ωB97X-D3(BJ) run on gaseous TiCl(OMe)2⁺, singlet, cation of: chlorodimethoxotitanium finished: r(Ti-Cl) = 2.150 angstrom, central atom–ligand distance d(Ti–O) = 1.702 angstrom, θ(Cl–Ti–O) = 114 degrees, O–Ti–O angle = 114 degrees
ωB97X-D3(BJ) run on gas-phase formation of Ti(NH2NH)Cl3 and HCl from TiCl4 and N2H4 by protonolysis finished: d(Ti-Cl) for the reacting bond of reactant 1 = 2.16 angstrom, Ti–Cl Mayer bond order in the first reactant (reacting bond) = 1.20, Ti Hirshfeld charge (first reactant) = 0.42 e, H–N interatomic distance for the bond undergoing reaction in the second reactant = 1.02 angstrom, MBO of the reacting H–N bond in reactant 2 = 0.99
PBE0-D3(BJ) run on gaseous TiCl3(OCH2CF3) finished: central-atom-to-ligand Ti-Cl distance = 2.176 angstrom, central-atom-to-ligand Ti-O distance = 1.738 angstrom, partial charge on the central Ti from IAO population analysis = 1.27 e, Bader partial charge on the Ti centre = 2.15 e
PBE0-D3(BJ) run on gaseous TiCl3(OSiMe3) finished: central-atom-to-ligand Ti-Cl distance = 2.190 angstrom, central-atom-to-ligand Ti-O distance = 1.724 angstrom, partial charge on the central Ti from IAO population analysis = 1.28 e, Bader partial charge on the Ti centre = 2.15 e
ωB97X-D3(BJ) run on gaseous TiCl2(NMe2)⁺, singlet, cation of: dichloro(dimethylamido)titanium finished: central atom–ligand distance d(Ti–Cl) = 2.140 angstrom, r(Ti-N) = 1.786 angstrom, Cl–Ti–Cl angle = 122 degrees, θ(Cl–Ti–N) = 116 degrees
ωB97X-D3(BJ) run on reactant complex of the gas-phase abstraction TiCpCl3 + CH3 → TiCpCl2 + CH3Cl, spin multiplicity 2 finished: distance between the Ti and Cl atoms whose bond is broken in the reaction = 2.21 angstrom, Ti-Cl Mayer bond order (bond broken by the reaction) = 1.12, carbon–chlorine distance for the bond that the reaction forms = 3.77 angstrom, Mayer bond order of the C–Cl bond formed in the reaction = 0.00
ωB97X-D3(BJ) run on gaseous TiCl3(SMe)⁻, doublet, anion of: trichloro(methanethiolato)titanium finished: central atom–ligand distance d(Ti–Cl) = 2.290 angstrom, r(Ti-S) = 2.307 angstrom, smallest ∠(Cl–Ti–Cl) = 111 degrees, maximum Cl–Ti–Cl valence angle = 115 degrees, Cl-Ti-S bond angle (min.) = 106 degrees, largest chlorine–titanium–sulfur bond angle = 109 degrees
ωB97X-D3(BJ) run on gas-phase ligand exchange via proton transfer TiCl4 + CH3CH(CH3)OH → Ti(CH3CH(CH3)O)Cl3 + HCl finished: d(Ti-Cl) for the reacting bond of reactant 1 = 2.16 angstrom, Ti–Cl Mayer bond order in the first reactant (reacting bond) = 1.20, Ti Hirshfeld charge (first reactant) = 0.42 e, H–O interatomic distance for the bond undergoing reaction in the second reactant = 0.96 angstrom, MBO of the reacting H–O bond in reactant 2 = 0.98